Computed values

| Compound | Space group | System | Theory | Remark | Result |
|---|---|---|---|---|---|
| 4H-carborundum | No. 186 | iron substitutional on silicon, polytype 4H, site Si_h, q = +1, unpaired electrons: 1, carrier scattering excluded, direction-averaged | HSE06 (partly with r2SCAN force constants) + T-matrix and Boltzmann transport | the same calculation in r2SCAN missed its lab check on dopants that give free carriers; the defect's scattering is probably a little low; leaves out scattering by the defect's spin or reorientation; from a small supercell, whose images affect the defect strongly | 300 K lattice thermal conductivity at a defect density of 1E17 cm-3 470 W/(m·K); κph (T = 300 K, n_def = 1 × 10¹⁸ cm⁻³) 460 W/(m·K); lattice thermal conductivity at 300 K for a defect concentration of 1 × 10¹⁹ cm⁻³ 392 W/(m·K); phononic thermal conductivity at 300 K with 1 × 10²⁰ defects per cubic centimeter 231 W/(m·K); κL at 300 K with 1 × 10²¹ defects/cm³ 102 W/(m·K) |
| zinc-blende gallium(III) phosphide | - | carbon substitutional on phosphorus, defect charge -1, concentration 1e20 cm⁻³, carrier-phonon scattering not included | r2SCAN + T-matrix and Boltzmann transport | this method missed its lab check on dopants that give free carriers; the defect's scattering is probably a little low | lattice contribution to thermal conductivity at 300 K including boundary scattering with Lb = 20 nm 7.05 W/(m·K); lattice contribution to thermal conductivity at 300 K including boundary scattering with Lb = 100 nm 17.9 W/(m·K); lattice contribution to thermal conductivity at 300 K including boundary scattering with Lb = 1000 nm 44.4 W/(m·K) |